[r2SCAN+rVV10] tetragonal SnHgAg2Te4 (space group I-4): bulk modulus = 44 GPa
[DFT-r2SCAN] hexagonal Zr4AlN3 (space group P63/mmc): bulk modulus = 190 GPa
[DFT-r2SCAN] monoclinic In2GeS4 (space group C2/m): bulk modulus = 58 GPa
[DFT-r2SCAN] orthorhombic Pd6Pr3Sb5 (space group Pmmn): bulk modulus = 95 GPa
[DFT-r2SCAN] tetragonal Sn3PtBa (space group I4mm): bulk modulus = 68 GPa
[r2SCAN+rVV10] PbSb2O6-type SrSb2O6 (space group P-31m): bulk modulus = 106 GPa
[DFT-r2SCAN] orthorhombic Al7Au4Y3 (space group Immm): bulk modulus = 102 GPa
[r2SCAN+U] triclinic V3Sc2O8 (space group P-1): bulk modulus = 188 GPa